When substitutional In at the Mo site 4.6 Å below the Mo/Si-terminated (110) surface of tetragonal MoSi2 is calculated with rev-vdW-DF2 (remark: this method missed its lab check on pure metals), the substitution energy (In taken from gaseous InH3 minus 3/2 H2, Mo returned to solid Mo) is 2.84 eV.
We ran RPBE on rescaled rev-vdW-DF2 geometries on Br substituting for one Ti atom at a depth of 5.1 Å in Si/Ti-terminated TiSi(210) (b shortest, a longest axis (b < c < a)) (remark: the same calculation in rev-vdW-DF2 missed its lab check on pure metals) and found that its substitution energy (Br taken from gaseous HBr minus ½ H2, Ti returned to solid Ti) is 6.25 eV.
We ran RPBE on rescaled rev-vdW-DF2 geometries on a substitutional magnesium impurity on a host site 4.5 Å below the stepped (211) face of rhodium (remark: the same calculation in rev-vdW-DF2 missed its lab check on pure metals) and found that its substitution energy (Mg taken from solid Mg, Rh returned to solid Rh) is -0.62 eV.
We ran r²SCAN+rVV10 on rescaled rev-vdW-DF2 geometries on Ru substituting for one Ti atom 4.5 Å beneath the Si-terminated (021) surface of C49-TiSi2 (a shortest, c intermediate, b longest axis) (remark: the same calculation in rev-vdW-DF2 missed its lab check on pure metals; the real surface would probably be partly covered by its own adatoms) and found that its substitution energy (Ru taken from solid Ru, Ti returned to solid Ti) is 1.87 eV.
We ran RPBE on r²SCAN geometries on Pd at an Cu site in a-Cu50Ta50 (mean across local environments, one per site) (remark: not checked against measurements; a learned potential made the glass; only 2 sites gave a value) and found that its substitution energy (against bulk Pd and bulk Cu) is -0.60 eV.
We ran PBEsol on r²SCAN geometries on Hf at an Ta site in a-Ta4N (mean across local environments, one per site) (remark: not checked against measurements; a learned potential made the glass) and found that its substitution energy (against bulk Hf and bulk Ta) is -0.07 eV.
When Li on Ta's site in amorphous Cu50Ta50 (mean over sites) is calculated with PBEsol on r²SCAN geometries (remark: not checked against measurements; a learned potential made the glass; only 2 sites gave a value), the substitution energy (against bulk Li and bulk Ta) is 0.97 eV.
We ran RPBE on rescaled rev-vdW-DF2 geometries on Ta in place of one Mo atom 0.7 Å below the Mo(111) surface (remark: the same calculation in rev-vdW-DF2 missed its lab check on pure metals) and found that its substitution energy (Ta taken from solid Ta, Mo returned to solid Mo) is -0.16 eV and its segregation energy (from the like site 5.2 Å deep, negative if this site is favored) is 0.20 eV.
When Sn-for-Ti substitution at one site 4.2 Å below the TiN(100) surface is calculated with BEEF-vdW on rescaled rev-vdW-DF2 geometries (remark: the same calculation in rev-vdW-DF2 missed its lab check on pure metals), the substitution energy (Sn taken from solid α-Sn, Ti returned to solid Ti) is 6.81 eV.
We ran RPBE on r²SCAN geometries on Zn at an Ta site in a-Ni50Ta50 (mean across local environments, one per site) (remark: not checked against measurements; a learned potential made the glass; only 2 sites gave a value) and found that its substitution energy (against bulk Zn and bulk Ta) is -0.04 eV.
When the Zr_W defect 4.4 Å below the W(110) surface is calculated with r²SCAN+rVV10 on rescaled rev-vdW-DF2 geometries (remark: the same calculation in rev-vdW-DF2 missed its lab check on pure metals), the substitution energy (Zr taken from solid Zr, W returned to solid W) is 0.04 eV.
When Zr in place of one Si atom 0.5 Å below the Si-terminated tetragonal WSi2(112) surface (Zr relaxes off the site) is calculated with r²SCAN+rVV10 on rescaled rev-vdW-DF2 geometries (remark: the same calculation in rev-vdW-DF2 missed its lab check on pure metals), the substitution energy (Zr taken from solid Zr, Si returned to solid Si) is -0.38 eV and the segregation energy (from the like site 4.4 Å deep, negative if this site is favored) is -1.89 eV.
We ran rev-vdW-DF2 on Zn in place of one Al atom in the top plane of the Al/Ru-terminated RuAl(110) surface (remark: this method missed its lab check on pure metals) and found that its substitution energy (Zn taken from solid Zn, Al returned to solid Al) is 1.16 eV and its segregation energy (from the like site 4.2 Å deep, negative if this site is favored) is -0.47 eV.
We ran rev-vdW-DF2 on a single Pd-for-Cu substitution 1.0 Å under the terminating Al plane of θ-CuAl2(001) (remark: this method missed its lab check on pure metals) and found that its substitution energy (Pd taken from solid Pd, Cu returned to solid Cu) is -1.39 eV and its segregation energy (from the like site 3.5 Å deep, negative if this site is favored) is -0.16 eV.
We ran RPBE on r²SCAN geometries on K at an W site in a-W50Si20N30 (mean across local environments, one per site) (remark: not checked against measurements; a learned potential made the glass; the glass settled further at some sites) and found that its substitution energy (against bulk K and bulk W) is 3.50 eV.
We ran r2SCAN on Ge at an Ta site in a-Ta50Si20N30 (mean across local environments, one per site) (remark: not checked against measurements; a learned potential made the glass) and found that its substitution energy (against bulk Ge and bulk Ta) is 2.24 eV.
When Zr at an Ta site in a-TaB2 (mean across local environments, one per site) is calculated with PBEsol on r²SCAN geometries (remark: not checked against measurements; a learned potential made the glass), the substitution energy (against bulk Zr and bulk Ta) is -0.52 eV.
We ran RPBE on r²SCAN geometries on Zr at an Pd site in a-Pd80Si20 (mean across local environments, one per site) (remark: not checked against measurements; a learned potential made the glass) and found that its substitution energy (against bulk Zr and bulk Pd) is -1.35 eV.
When K at an Ta site in a-Ru37Ta37N26 (mean across local environments, one per site) is calculated with RPBE on r²SCAN geometries (remark: not checked against measurements; a learned potential made the glass; only 2 sites gave a value), the substitution energy (against bulk K and bulk Ta) is 3.47 eV.
When Ga at an Ta site in a-Ta50Si20N30 (mean across local environments, one per site) is calculated with r2SCAN (remark: not checked against measurements; a learned potential made the glass), the substitution energy (against bulk Ga and bulk Ta) is 1.65 eV.
When La at an Cu site in a-Cu50Ta50 (mean across local environments, one per site) is calculated with PBEsol on r²SCAN geometries (remark: not checked against measurements; a learned potential made the glass; only 2 sites gave a value), the substitution energy (against bulk La and bulk Cu) is 2.19 eV.
When Hf in place of one Si atom 5.0 Å below the Ni/Si-terminated NiSi(010) surface (axes b < a < c) is calculated with rev-vdW-DF2 (remark: this method missed its lab check on pure metals), the substitution energy (Hf taken from solid Hf, Si returned to solid Si) is 0.79 eV.
We ran r²SCAN+rVV10 on rescaled rev-vdW-DF2 geometries on Pd substituting for one Ni atom at a depth of 2.1 Å in Al/Ni-terminated NiAl(110) (remark: the same calculation in rev-vdW-DF2 missed its lab check on pure metals) and found that its substitution energy (Pd taken from solid Pd, Ni returned to ferromagnetic solid Ni) is -0.25 eV and its segregation energy (from the like site 4.2 Å deep, negative if this site is favored) is -0.09 eV.
When Zn at an Ni site in a-Ni50Zr50 (mean across local environments, one per site) is calculated with RPBE on r²SCAN geometries (remark: not checked against measurements; a learned potential made the glass; only 2 sites gave a value), the substitution energy (against bulk Zn and bulk Ni) is 0.73 eV.